Calculated properties

## orthorhombic Hf2ZrGeO8 (Pmm2, No. 25)
revTPSS results
remark: doubtful: it includes the strain energy of another functional's geometry
heat of formation: -2.91 eV atom⁻¹

## SnGeSb2Te5 (R3m)
vdW-DF-cx results
remark: doubtful: it includes the strain energy of another functional's geometry
heat of formation: -0.15 eV atom⁻¹